Compound  Space group  System  Method  Result
4H-silicon carbide  -  interstitial Ti atom (Ti_i), 4H polytype, charge +1, spin 3/2, about C3v symmetry, nucleus: C with 4 Si at 1.79 to 1.89 Å, 4.0 Å from the atom with the most spin, mean of 3 alike  HSE  A_iso(¹³C) 3.83 MHz; ¹³C anisotropic hyperfine parameter b (A∥ = a + 2b) 0.55 MHz; local spin population from Voronoi analysis 0.012 electrons; integrated s spin density inside the atomic PAW sphere 0.002 electrons; p-orbital spin population in the atom's PAW sphere 0.005 electrons
C  Fd-3m  interstitial N, charge 0, spin 1/2, about C2v symmetry, nucleus: C with 1 N at 1.27 Å and 2 C at 1.42 Å, with the most spin  PBEsol on HSE06 geometries  A_iso(¹³C) 55.9 MHz; ¹³C anisotropic hyperfine parameter b (A∥ = a + 2b) 76.9 MHz; local spin population from Voronoi analysis 0.624 electrons